{"formula": "amorphous InGaZnO4", "case": "O atom (bonded to 1 In, 1 Ga and 2 Zn; 3.70 Å from the defect) at interstitial H (charge +1; as a hydroxyl; nearest metals Zn at 2.5 Å, Ga at 2.5 Å, In at 2.6 Å, In at 3.4 Å and In at 3.4 Å)", "xc": "r2SCAN", "remark": "not checked against measurements; a learned potential made the glass; without the cell's charged background, about 0.2 eV higher per unit of positive charge; with the core hole its sign may differ", "initial-state O 1s binding-energy shift (relative to its element's mean in the defect-free film) [eV]": 0.40, "initial-state O 1s binding-energy shift (relative to the same atom without the defect) [eV]": 0.14}
{"formula": "o-Hf0.5Zr0.5O2(100) on a-SiO2", "case": "O atom (bonded to 3 Si at 1.75 to 1.82 Å; 4.5 Å from the defect's centre; 5.1 Å into the amorphous SiO2 from the interface) at an O vacancy (charge +2; 3.3 Å into the amorphous SiO2 from the interface) in a stack", "xc": "r2SCAN ΔSCF on HSE06 geometries", "remark": "atoms' shifts narrowly missed their lab check; one small model of the interface; the alloy is an ordered stand-in; includes this model's interface dipole", "core-level O 1s binding-energy shift (relative to the mean line inside the orthorhombic Hf0.5Zr0.5O2 without the defect) [eV]": 5.03}
{"formula": "quartz-type germanium oxide", "case": "boron substitutional on oxygen", "xc": "r2SCAN", "Bader charge of the B atom (defect charge +3) [e]": 2.42, "Bader charge of the B atom (defect charge +1) [e]": 2.41, "Bader charge of the B atom (defect charge -1) [e]": 0.87}
{"formula": "Si0.5Ge0.5(100)-(2×1), with one H on each dimer atom", "case": "O atom (in C5H3F6O2; bonded to C, and to Si of the surface; accepting an H bond from O) of reacted hexafluoroacetylacetone (enol) (turned into C5H3F6O2 (with H from the slab, on Si)), coverage 0.82 per nm²", "xc": "r2SCAN on r2SCAN+rVV10 geometries", "remark": "one random arrangement of the alloy; other products may be lower", "Bader charge of O (ground state) [e]": -1.39, "Bader charge of O (with the core hole, counting its charge) [e]": -0.82, "adsorbate's gain of Bader electrons with the core hole (which overstates the charge transfer)": 0.19}
{"formula": "single gas-phase pair of neutral Sr and Tl atoms", "case": "lowest electronic state found, relative to the separate atoms", "xc": "scalar-relativistic ωB97M-V", "remark": "not checked against measurements; lacks spin-orbit coupling, which matters here", "interaction energy (1.8 Å apart) [eV]": 14.54, "interaction energy (2 Å apart) [eV]": 7.532, "interaction energy (2.2 Å apart) [eV]": 3.854, "interaction energy (2.4 Å apart) [eV]": 1.924, "interaction energy (2.6 Å apart) [eV]": 0.964, "interaction energy (2.8 Å apart) [eV]": 0.315}
{"formula": "α-cristobalite SiO2(101) with 4.9 single silanols per nm²", "case": "reaction O-H* + Hf(NEtMe)4 → O-Hf(NEtMe)3* + HNEtMe (first ligand exchange), 1.63 nm² cell", "xc": "HSE06-D3(BJ)//r2SCAN+rVV10", "remark": "not checked against measurements; other bonds change too", "reaction energy (from the separated reactants to the separated products) [eV]": -2.67, "reaction energy (from the separated reactants to the adsorbed products, before desorption) [eV]": -2.97, "desorption energy of the gaseous product [eV]": 0.30}
{"formula": "a regular O atom near the interface of amorphous Al2O3 on amorphous InGaZnO4", "case": "2.0 Å into the amorphous Al2O3 from interface 2, total charge +1, reaction: O-H → H on another O, sought towards the channel's middle", "xc": "HISS + transition-state theory with a kT/h prefactor", "remark": "one path at one site in one model; not checked against measurements", "log10 of the zero-point-corrected forward rate per second (at 125 °C)": 8.7, "log10 of the zero-point-corrected forward rate per second (at 400 °C)": 10.7}
{"formula": "single gas-phase pair of neutral F and Cs atoms", "case": "lowest electronic state found, head-on collision, by centre-of-mass energy", "xc": "scalar-relativistic CCSD(T)", "remark": "not checked against measurements", "distance of closest approach (at 1 eV) [Å]": 1.599, "distance of closest approach (at 3 eV) [Å]": 1.531, "distance of closest approach (at 10 eV) [Å]": 1.379, "distance of closest approach (at 30 eV) [Å]": 1.183, "distance of closest approach (at 100 eV) [Å]": 0.951, "distance of closest approach (at 300 eV) [Å]": 0.728}
{"formula": "reaction Al(acac)(CH3)* → Al(acac)* + CH3* on Al/Ni-terminated NiAl(110)", "case": "acac: acetylacetonate", "xc": "harmonic transition-state theory on RPBE//rev-vdW-DF2", "log10 of the forward rate constant in s⁻¹ (200 °C)": 2.1, "log10 of the forward rate constant in s⁻¹ (300 °C)": 3.8, "log10 of the forward rate constant in s⁻¹ (400 °C)": 5.1, "log10 of the backward rate constant in s⁻¹ (300 °C, per site at unit coverages)": 8.8}
{"formula": "cobalt at the Σ5 [001](210) symmetrical tilt grain boundary in fcc copper", "case": "substituting for Cu, 3.5 solute atoms per nm²", "xc": "r2SCAN + Landauer transport", "remark": "this method missed its lab check on pure metals' clean boundaries; the solute hardly binds there; the solute's site lies off the boundary plane; the functionals differ widely on the added resistance; what a magnetic solute adds depends strongly on the functional; may not be converged", "specific resistance added to the clean boundary's [fΩ m²]": 0.067, "specific resistance [fΩ m²]": 0.209, "mean electron reflection probability [%]": 19.5, "Landauer conductance per area [×10¹⁵ S/m²]": 0.9316}
{"formula": "an interstitial O2 molecule in amorphous In-Ga-Zn oxide (In:Ga:Zn = 1:3:2)", "case": "at a site beside a void where it rests at charge 0 as a triplet O2 molecule, with O bonded to no metal, and O bonded to no metal, Fermi level at the conduction band minimum, against O2 gas", "xc": "r2SCAN", "remark": "a learned potential made the glass; not checked against measurements, and a related check on crystals missed; without dispersion; one site in one model", "formation energy (charge 0) [eV]": 0.77, "formation energy (charge -1) [eV]": -0.08, "formation energy (charge -2) [eV]": -0.75}
{"formula": "amorphous MoO3 with 4.1 OH per nm² (a model of molybdenum's native oxide)", "case": "reaction OH* + EtOH → OEt* + H2O (EtOH = ethanol), 1.46 nm² cell, gas at 10 Pa", "xc": "transition-state theory on r2SCAN+rVV10", "remark": "this method missed its lab check on sticking probabilities; one patch of a glass that a learned potential made", "Arrhenius activation energy of the reaction from the adsorbed state (250 °C) [eV]": 0.90, "log10 of the prefactor of the reaction from the adsorbed state in s⁻¹ (250 °C)": 12.6, "log10 of the rate constant of the reaction from the adsorbed state in s⁻¹ (250 °C)": 3.9, "log10 of the reaction probability per collision (250 °C)": -3.1}
{"formula": "hydroxylated monoclinic ZrO2(-111), with 4.5 bridging OH per nm²", "case": "reaction O-H* + Ru(tmm)(CO)3 → O-Ru(CO)3(tmm·H)* (Ru(tmm)(CO)3 = tricarbonyl(trimethylenemethane)ruthenium) at a full inhibitor layer of butylphosphonic acid (bound by BuPO3H2 + OH* → PC4H10O3* + H2O; 4.5 per nm²), less one molecule per cell,, 1.33 nm² cell, gas at 10 Pa", "xc": "transition-state theory on HSE06-D3(BJ)//r2SCAN+rVV10", "remark": "not checked against measurements; a higher saddle may lie on the way; from a constrained structure, not a true saddle; the product can fall back, so it assumes a further step that takes 1 s; the reference layer relaxed to a lower form; the true top may be higher; with estimated vibrations", "log10 of the net rate per site in s⁻¹, ignoring competing reactions (150 °C)": -37.0, "log10 of the net rate per site in s⁻¹, ignoring competing reactions (250 °C)": -32.5, "log10 of the net rate per site in s⁻¹, ignoring competing reactions (350 °C)": -29.5}
{"formula": "cobalt monosilicide", "sg": "P2_13, #198", "case": "phosphorus substitutional on silicon", "xc": "LAK + defect scattering theory", "remark": "not checked against measurements; only the initial slope, as a whole at.% may add far less; may not be converged with the cell's size", "residual resistivity in the dilute limit [μΩ cm per at.%]": 56.5}
{"formula": "the reaction acac* + O* → CH3C(O)CHC(CH2)O* + OH* on Ru(10-15)", "case": "acac: acetylacetonate", "xc": "harmonic transition-state theory on RPBE//rev-vdW-DF2", "log10 of the forward rate constant in s⁻¹ (200 °C, per site at unit coverages)": -2.1, "log10 of the forward rate constant in s⁻¹ (300 °C, per site at unit coverages)": 0.5, "log10 of the forward rate constant in s⁻¹ (400 °C, per site at unit coverages)": 2.3, "log10 of the backward rate constant in s⁻¹ (300 °C, per site at unit coverages)": 4.6}
{"formula": "F-43m InP containing 7.3×10²⁰ cm⁻³ of Si_In defects (3.7% of In sites)", "case": "periodic array of neutral dopants, at the undoped r2SCAN+rVV10 lattice, no spin-orbit coupling", "xc": "TASK on r2SCAN geometries", "remark": "the same calculation in HSE06 missed its lab check", "calculated change in the band gap (undoped host with as many electrons in jellium) [eV]": -0.026}